Calculated properties

With DFT (r2SCAN), we obtain for Cs3CuF5 in P4/mbm, No. 127 (remark: the magnetic order is undecided) a largest atom-resolved magnetic moment of 0.75 Bohr magnetons, a μ_0M_s of 0.06 T and a ferromagnetic stabilization energy relative to the lowest competing magnetic order of 0.0 meV per magnetic atom. Calculations on Ta2ReB2 in P4/mbm with DFT (r2SCAN) yield a V/N of 11.9 Å3/atom. With r²SCAN+U, we obtain for K4ScCr2F12 in Fdd2, No. 43 a ΔH_f of -3.29 eV per atom. With DFT (PBE), we obtain for DyPt2Sb in P6_3/mmc, No. 194 a ΔH_f of -0.94 eV per atom. With DFT (r2SCAN), we obtain for NaFeS2 in R3, No. 146 a mass density of 2.25 g/cm^3, an energy above the lowest-energy combination of other phases of 67 meV/atom and a cohesive energy of 3.75 eV per atom. Calculations on MgMn4Se5 in P6_3/mmc, No. 194 with a test of r²SCAN+rVV10's magnetic order (no splitting calculated) yield a HSE06 mean altermagnetic band splitting of 0.000 eV. With optB86b-vdW, we obtain for PdTe2Cl6 in P-1, No. 2 a magnetic moment of 0.00 μB/atom. Calculations on TlO in R-3m, No. 166 with DFT (r2SCAN) yield a mass density of 11.01 g/cm^3, an energy above the lowest-energy combination of other phases of 39 meV/atom and a cohesive energy of 3.17 eV per atom.